{"formula": "Y3AlS6", "sg": "Cmc21, #36", "xc": "r²SCAN", "aa component of the lattice thermal conductivity tensor at 300 K (BTE with r2SCAN force constants) [W/(m K)]": 3.71, "r2SCAN lattice thermal conductivity κL in the b direction at 300 K from the phonon Boltzmann equation [W/(m K)]": 2.54, "κph ∥ c (300 K, BTE, r2SCAN) [W/(m K)]": 3.92, "cutoff MFP giving half of the total lattice thermal conductivity at 300 K by the BTE with the r2SCAN meta-GGA [nm]": 48.6, "directionally averaged lattice thermal conductivity κl at 300 K for a monoisotopic composition (Peierls–Boltzmann equation, r2SCAN) [W/(m K)]": 3.40, "four-phonon scattering fraction for heat-carrying modes at 300 K from the Boltzmann transport equation with r2SCAN [%]": 4.5}